β-As2Te3 in R-3m, +2.25% biaxial strain in the (0001) plane, other dimensions held by HSE06+D3 -> computed Eg (direct) 0.396 eV, E_strain 9.825 meV per atom, average in-plane normal stress (+ tensile, − compressive) 2.459 GPa [experimental value: unstrained As2Te3 (C2/m): band gap = 1.0 eV (298 K)]
CH₃N₃O₂Se in P1̄, #2, (010)-plane biaxial strain: -0.8% by rVV10 -> computed Eg (direct) 3.032 eV
C₁₀Br₈N₂ in P2₁/c, #14, pressure: 2 GPa by DFT (LDA) -> computed Eg (direct) 1.951 eV
2H-BaNiO3 in P63/mmc, +2% biaxial strain in the (0001) plane, other dimensions held by M06-SX -> computed Eg (direct) 3.797 eV